{"compound": "reaction [Hf(C2H3O2)(OH)3(H2O)2] + C2H4O2 ⇌ [Hf(C2H3O2)2(OH)2(H2O)2] + H2O in aqueous solution", "system": "ligand, in any protonation state: acetate", "method": "r²SCAN-D4/SMD//B3LYP-D4 with no outer waters", "remark": "not checked against measurements, and ωB97M-V/SMD's mean absolute error on binding constants is 8.1 log units", "log10(K_eq) at T = 25 °C": 2.6}
{"compound": "perovskite-structured BaTiO3", "system": "(110) film at 0% biaxial strain, space group R3m, pseudocubic axes a ≤ b", "method": "DFT-LDA", "remark": "not checked against measurements; the cell is polar, so this may be a frozen ferroelectric's response", "ionic polarisation using formal charges [μC cm⁻²]": 17.7}
{"compound": "bare copper(111)", "system": "bis(cyclopentadienyl)dimethylhafnium adsorbed, 0.88 nm² cell, gas at 10 Pa", "method": "transition-state theory on r²SCAN+rVV10", "log10 of the equilibrium fractional coverage of the molecular (non-dissociated) precursor state at 250 °C, ignoring its reactions": -4.9}
{"compound": "HfO2 (polar orthorhombic Pca2₁) doped with Lu on 6.25% of the cation sublattice and charge-balanced by vacancies on 1.56% of O sites", "system": "(001) film at 0% biaxial strain, one quasi-random Hf30Lu2O63 cell", "method": "GGA-PBEsol", "remark": "not checked against measurements", "one third of the trace of the static dielectric tensor at fixed strain": 22.0, "ε_⊥ (static, normal to the film plane, fixed strain)": 22.5, "ε_∞ (mean)": 5.07, "static dielectric constant for E ∥ a (long axis), clamped cell": 19.7, "static dielectric tensor component ε_22 at constant strain": 23.9, "ε_c at fixed strain (static, polar axis)": 22.5}
{"compound": "Σ3 (111)[1-10] symmetric tilt grain boundary of CsCl-structured NiAl with substitutional Mn on Al sites", "system": "3.52 solute atoms per nm²", "method": "LDA + Landauer transport", "remark": "the same calculation in r2SCAN missed its lab check on pure metals' clean boundaries; what a magnetic solute adds depends strongly on the functional; may not be converged", "spin-up areal resistance [fΩ m²]": 1.45, "AR_↓ [fΩ m²]": 2.82}
{"compound": "Ge", "space_group": "Fd-3m", "system": "B on Ge's site at the 90° Shockley partial, Burgers vector 1/6⟨112⟩, line along ⟨110⟩, glide plane (111), core structure: glide set, with the double-period reconstruction, one defect per 16.1 Å of line", "method": "r²SCAN", "remark": "this method missed its lab check in Si", "dislocation binding energy for a Fermi level 0.02 eV above the valence band maximum, positive if attractive [eV]": 0.36, "dislocation binding energy for a Fermi level 0.24 eV above the valence band maximum, positive if attractive [eV]": 0.36}
{"compound": "the gas-phase dissociation MoCl2(CO)2 → MoCl(CO)2 + Cl", "method": "ωB97M-V//ωB97X-D3(BJ)", "remark": "not checked against measurements; a ground state's spin is unsure", "BDE at 0 K [eV]": 3.99}
{"compound": "Si0.5Ge0.5(100)-(2×1), with one Cl on each dimer atom", "system": "reaction SiH4 → SiH3* + H* (opening one of the surface's Si-Ge bonds), 1.22 nm² cell, gas at 10 Pa", "method": "transition-state theory on HSE06-D3(BJ)//r²SCAN+rVV10", "remark": "r2SCAN+rVV10 missed its lab check on sticking probabilities; one random arrangement of the alloy; the product can fall back, so it assumes a further step that takes 1 s; with estimated vibrations", "log10(r_net / s⁻¹) per site at 150 °C, competing reactions neglected": -20.0, "log10(r_net / s⁻¹) per site at 250 °C, competing reactions neglected": -15.8, "log10(r_net / s⁻¹) per site at 350 °C, competing reactions neglected": -14.3, "log10(r_net / s⁻¹) per site at 450 °C, competing reactions neglected": -14.0}
{"compound": "gas-phase ion-pair formation e⁻ + Hf(OEt)3 → Hf(OEt)2⁺ + OEt⁻ + e⁻", "method": "r²SCAN-D4//ωB97X-D3(BJ)", "remark": "not checked against measurements", "thermochemical onset at 0 K [eV]": 9.32}
{"compound": "bare RuAl(110)", "system": "surface Al atom (bonded to 6 Ru and 4 Al, and to Cl of the adsorbate; level with the adsorbate-free surface's top heavy atom) beside reacted BCl3 (split into BCl2 (on Ru) and Cl (on Al and Ru)), coverage 1.00 per nm²", "method": "r²SCAN ΔSCF on r²SCAN+rVV10 geometries", "remark": "its lab check passed, but had no case like this; its calibration, in a metal, may not carry over; other products may be lower", "binding energy E_b of the aluminum 2p3/2 level with respect to the Fermi energy after calibration to one experimental line [eV]": 72.57}
{"compound": "H interstitial in amorphous In-Ga-Zn-O (In:Ga:Zn = 2:1:2)", "system": "161-atom sample no. 6", "method": "DD-PBE0 + transition-state theory with r²SCAN prefactors", "remark": "a learned potential made the glass; the activation energy is too high, to judge by measurements", "activation energy of the defect's diffusivity at charge +1, 100 to 400 °C [eV]": 1.35, "common logarithm of the pre-exponential diffusion constant D₀ in cm² s⁻¹, charge state +1, 100 to 400 °C": -1.5}
{"compound": "gas-phase reaction Mo(NtBu)2H2 → Mo(NtBu)2H + H", "method": "a collision-limit estimate on CCSD(T)//PBE0-D3(BJ)", "remark": "not checked against measurements", "log10 of the upper-bound first-order rate constant (s⁻¹) in the high-pressure limit at 200 °C": -16.6, "log10 of the upper-bound first-order rate constant (s⁻¹) in the high-pressure limit at 300 °C": -10.7, "log10 of the upper-bound first-order rate constant (s⁻¹) in the high-pressure limit at 400 °C": -6.6}